compound; symmetry; case; method; remark; result
NdVO₄; P2₁/c, no. 14; -; r2SCAN meta-GGA; 4f moments left out; magnetization M 0.00 μB/atom
CaIr₂Si₂; I4/mmm, no. 139; wavelength: 633, thickness: 10; DFT (PBE); -; "minimum plasma frequency over polarization directions 4.04 eV; energy of the lowest plasmon mode 19.25 eV; plasmonic figure of merit −ε′/ε″ at 633 nm 0.00; lightness index L* 74; bandwidth of hyperbolic dispersion 0.00 eV"
RhSi₂P₂; P2₁/c, no. 14; -; r2SCAN meta-GGA; -; magnetization M 0.00 μB/atom
EuSnBr₄; R3̄m, no. 166; -; r2SCAN+rVV10; -; heat of formation -1.52 eV/atom
Li₂Be₂O₃; C2/m, no. 12; -; r2SCAN meta-GGA; -; "ρ 2.51 g/cc; energy above the convex hull of competing phases 32 meV per atom; atomization energy per atom 5.27 eV/atom"
ZnGeP2S6; R3; -; HSE06 hybrid DFT; -; theoretical direct band gap 3.13 eV
HfZrO₄; I4₁/a, no. 88; -; r2SCAN meta-GGA; -; heat of formation -3.73 eV/atom
ErMg3; Pm-3m; -; PBEsol, Reuss's bound at 300 K; -; bulk modulus in the Reuss approximation at 300 K calculated with the PBEsol functional 40.2 GPa
Sc₂TiIrPt₂; P4mm, no. 99; wavelength: 633, thickness: 10; DFT (PBEsol); -; "minimum plasma frequency over polarization directions 2.07 eV; second-highest principal plasma energy divided by the highest 1; reflectance at 633 nm 52 %; plasmonic figure of merit −ε′/ε″ at 633 nm 0.27; lightness index L* 72; a* (redness/greenness) 7"
In2Sn17; P1; -; r2SCAN+rVV10; -; mean atomic volume 36.1 A^3/atom
Ra₂Pd₂Cd; Immm, no. 71; -; phonons alone in r2SCAN, at 300 K; -; electron λ_mfp (300 K, r2SCAN) 3.6 nm
K₄SeS; P4/mmm, no. 123; -; r2SCAN with independent particles and HSE06's gap; -; "high-frequency dielectric constant ε_∞ in the independent-particle approximation 3.15; constringence 12.2; polarization-dependent absorption edge shift 0.00 eV; theoretical maximum solar cell efficiency for a film 500 nm thick 2.3 %; absorption coefficient at 589 nm 0.00 per μm"